{"formula": "HfAlNbN₃", "sg": "P-3m1, No. 164", "case": "P-3m1 order with 33% unlike pairs", "xc": "WC", "density of states within about 0.4 eV of the Fermi energy [states/eV per atom]": 0.256}
{"formula": "ordered SnSe₁.₅Te₀.₅", "sg": "P-6m2, No. 187", "case": "on the lattice of Ti2Se3Te", "xc": "DFT (PBEsol)", "density of states within about 0.4 eV of the Fermi energy [states/eV per atom]": 0.508}
{"formula": "Sr₃Li₂Fe₂O₅Se₂", "sg": "I4/mmm, No. 139", "xc": "DFT (PBEsol)", "density of states within about 0.4 eV of the Fermi energy [states/eV per atom]": 0.273, "spin polarization around the Fermi energy [%]": -24.22, "maximum spin magnetic moment on a single atom [μ_B]": 2.983}
{"formula": "C14 TiCr₂", "sg": "P6₃/mmc, No. 194", "case": "-3% biaxial strain in the (0001) plane", "xc": "hybrid DFT (HSE06)", "density of states within about 0.4 eV of the Fermi energy [states/eV per atom]": 0.465, "strain-induced change in total energy [meV atom⁻¹]": 26.71, "average in-plane stress (tensile positive) [GPa]": -10.82}
{"formula": "Ru₄CoPtAl₆", "sg": "P4/mmm, No. 123", "xc": "DFT (r2SCAN)", "density of states within about 0.4 eV of the Fermi energy [states/eV per atom]": 0.557}
{"formula": "CaAg2Se4", "sg": "I41/a", "xc": "DFT (PBEsol)", "density of states within about 0.4 eV of the Fermi energy [states/eV per atom]": 0.307}
{"formula": "W₅Ge₃", "sg": "I4/mcm, No. 140", "case": "-3% biaxial strain in the (001) plane", "xc": "DFT (PBEsol)", "density of states within about 0.4 eV of the Fermi energy [states/eV per atom]": 0.641, "strain-induced change in total energy [meV atom⁻¹]": 40.64, "average in-plane stress (tensile positive) [GPa]": -14.70}
{"formula": "Ir2Ga5", "sg": "C2/c", "case": "-3% uniaxial strain along [010], other dimensions held", "xc": "hybrid DFT (HSE06)", "density of states within about 0.4 eV of the Fermi energy [states/eV per atom]": 0.135, "strain-induced change in total energy [meV atom⁻¹]": 11.21, "uniaxial normal stress (compression negative) [GPa]": -7.623}
{"formula": "CrInTe₄", "sg": "P2/m, No. 10", "xc": "DFT (r2SCAN)", "density of states within about 0.4 eV of the Fermi energy [states/eV per atom]": 0.425, "maximum spin magnetic moment on a single atom [μ_B]": 2.773}
{"formula": "CoPtNi₃Al₅", "sg": "I4mm, No. 107", "case": "-1.5% biaxial strain in the (001) plane", "xc": "DFT (r2SCAN)", "density of states within about 0.4 eV of the Fermi energy [states/eV per atom]": 0.465, "strain-induced change in total energy [meV atom⁻¹]": 2.804, "average in-plane stress (tensile positive) [GPa]": -2.337}
{"formula": "FeNb₂S₆", "sg": "Cm, No. 8", "case": "Cm order with 56% unlike pairs", "xc": "r2SCAN+rVV10", "density of states within about 0.4 eV of the Fermi energy [states/eV per atom]": 0.209, "spin polarization around the Fermi energy [%]": -20.25, "maximum spin magnetic moment on a single atom [μ_B]": 1.259, "configurational energy relative to the ordered Cm structure containing 67% unlike pairs [meV atom⁻¹]": 25.76}
{"formula": "In₃Al₂GaN₅Sb", "sg": "Cm, No. 8", "xc": "SCAN+rVV10", "remark": "doubtful", "density of states within about 0.4 eV of the Fermi energy [states/eV per atom]": 0.195}
{"formula": "V₁₀CuAu", "sg": "C2/m, No. 12", "case": "+3% shear strain between [010] and [100]", "xc": "DFT (PBEsol)", "density of states within about 0.4 eV of the Fermi energy [states/eV per atom]": 1.075, "strain-induced change in total energy [meV atom⁻¹]": 2.772, "shearing stress (τ) [GPa]": 2.229}
{"formula": "PbPd6Bi", "sg": "Cmmm", "case": "P4/mmm order", "xc": "hybrid DFT (HSE06)", "density of states within about 0.4 eV of the Fermi energy [states/eV per atom]": 0.354}
{"formula": "PbO2", "sg": "Pnma", "case": "-1.5% biaxial strain in the (010) plane", "xc": "DFT (r2SCAN)", "remark": "doubtful: the average over energy may be far from the value at the Fermi level itself, and can even change the other way", "density of states within about 0.4 eV of the Fermi energy [states/eV per atom]": 0.512}
{"formula": "Hf3ZrRu4", "sg": "C2/m", "xc": "hybrid DFT (HSE06)", "density of states within about 0.4 eV of the Fermi energy [states/eV per atom]": 0.161}
{"formula": "ZrRuSi", "sg": "P2₁/m, No. 11", "xc": "DFT (PBEsol)", "density of states within about 0.4 eV of the Fermi energy [states/eV per atom]": 0.634, "total energy with respect to the P-62m structure [meV atom⁻¹]": 63.41}
{"formula": "Ta₂Pt₂Se₅Te₃", "sg": "P3m1, No. 156", "xc": "rVV10", "density of states within about 0.4 eV of the Fermi energy [states/eV per atom]": 0.472, "GH [GPa]": 22.27, "VRH Young's modulus [GPa]": 56.47, "stiffness matrix element C11 [GPa]": 113.1, "stiffness matrix element C12 [GPa]": 33.58, "stiffness matrix element C13 [GPa]": 24.51}
{"formula": "SrCaMgAl₇", "sg": "P-4m2, No. 115", "case": "at 8 GPa", "xc": "hybrid DFT (HSE06)", "density of states within about 0.4 eV of the Fermi energy [states/eV per atom]": 0.179}
{"formula": "Co₃Si", "sg": "Pm-3m, No. 221", "case": "spins alternating (111) planes", "xc": "DFT (PBEsol)", "density of states within about 0.4 eV of the Fermi energy [states/eV per atom]": 1.533, "maximum spin magnetic moment on a single atom [μ_B]": 0.000, "energy relative to the ferromagnetically initialized state [meV per Co atom]": 4.69}
{"formula": "NbW3S7Se", "sg": "P3m1", "case": "at 4 GPa", "xc": "GFN1-xTB (tight binding)", "density of states within about 0.4 eV of the Fermi energy [states/eV per atom]": 0.307}
{"formula": "Cu₇S₅SeTe", "sg": "R3m, No. 160", "xc": "DFT (r2SCAN)", "density of states within about 0.4 eV of the Fermi energy [states/eV per atom]": 0.762}
{"formula": "FeNi₂Al₃", "sg": "P4/mmm, No. 123", "xc": "TASK", "density of states within about 0.4 eV of the Fermi energy [states/eV per atom]": 0.465}
{"formula": "In₄Pd₆SnPb", "sg": "C2/m, No. 12", "xc": "GAM", "density of states within about 0.4 eV of the Fermi energy [states/eV per atom]": 0.307}
{"formula": "Sc4NiPt3Cu4Sn4", "sg": "P-43m", "case": "+1% biaxial strain in the (001) plane", "xc": "mBEEF", "density of states within about 0.4 eV of the Fermi energy [states/eV per atom]": 0.340}
{"formula": "Ba3ZrTiRuO9", "sg": "Amm2", "case": "on the lattice of Sr3ZrTiRuO9", "xc": "DFT (r2SCAN)", "density of states within about 0.4 eV of the Fermi energy [states/eV per atom]": 0.284}
{"formula": "Co₂Ge (dicobalt germanide)", "sg": "Pnma, No. 62", "case": "no spin", "xc": "DFT (PBEsol)", "density of states within about 0.4 eV of the Fermi energy [states/eV per atom]": 1.140, "energy relative to the ferromagnetically initialized state [meV per Co atom]": 6.04}
{"formula": "Sc3Zn4Si4", "sg": "Immm", "case": "-1.2% uniaxial strain along [010]", "xc": "DFT (PBEsol)", "density of states within about 0.4 eV of the Fermi energy [states/eV per atom]": 0.445, "strain-induced change in total energy [meV atom⁻¹]": 1.103, "uniaxial normal stress (compression negative) [GPa]": -1.668}
{"formula": "Pt₄Ni₃", "sg": "R3, No. 146", "case": "spins ferromagnetic", "xc": "hybrid DFT (HSE06)", "density of states within about 0.4 eV of the Fermi energy [states/eV per atom]": 0.416, "spin polarization around the Fermi energy [%]": -31.54, "maximum spin magnetic moment on a single atom [μ_B]": 1.321}
{"formula": "Zr₃SnSe₆Te₂", "sg": "P1, No. 1", "case": "at 2 GPa", "xc": "DFT (LDA)", "density of states within about 0.4 eV of the Fermi energy [states/eV per atom]": 0.288}
{"formula": "CuSn₂Sb₃", "sg": "Cm, No. 8", "case": "+1% biaxial strain in the (001) plane", "xc": "hybrid DFT (HSE06)", "density of states within about 0.4 eV of the Fermi energy [states/eV per atom]": 0.134}
{"formula": "TaCo₃", "sg": "R-3m, No. 166", "xc": "SCAN", "density of states within about 0.4 eV of the Fermi energy [states/eV per atom]": 0.805}